α-cristobalite SiO2(101) with 4.9 single silanols per nm², reaction O-Ga(NMe2)2* + H2O → O-Ga(NMe2)(OH)* + HNMe2 (co-reactant's ligand exchange; following O-H* + Ga(NMe2)3 → O-Ga(NMe2)2* + HNMe2; the grafted Ga is bonded to one O and one OH of the surface), 1.63 nm² cell
functional: HSE06-D3(BJ)//r2SCAN+rVV10
remark: r2SCAN+rVV10 missed its lab check on barriers; a barrierless path may exist
forward barrier from the adsorbed state: 0.26 eV
TS energy relative to isolated reactants: -0.63 eV
Ea,rev (from adsorbed products): 0.77 eV
overall Ea (max. rise from any state to a later state, incl. desorption): 1.24 eV